crystal; symmetry; functional; result
In3Ir2Sr3; C2/m, no. 12; r²SCAN; "principal component of the electric field gradient at the iridium site 15.5 ×10²¹ V/m²; η_Q(Ir) 0.29; magnitude of C_Q(Ir) 305 MHz; highest NQR transition frequency for Ir 155 MHz"
GaAuZr4; P4/mcc, no. 124; r²SCAN; "principal component of the electric field gradient at the gold site 4.97 ×10²¹ V/m²; η_Q(Au) 0.00"
PtFeW2; I4/mmm, no. 139; r²SCAN; "principal component of the electric field gradient at the tungsten site 2.13 ×10²¹ V/m²; principal component of the electric field gradient at the platinum site -15.5 ×10²¹ V/m²; η_Q(Pt) 0.00"
BiHgSb; I4mm, no. 107; r2SCAN+rVV10; "principal component of the electric field gradient at the mercury site -0.87 ×10²¹ V/m²; η_Q(Hg) 0.00; magnitude of C_Q(Hg) 8.11 MHz; highest NQR transition frequency for Hg 4.06 MHz"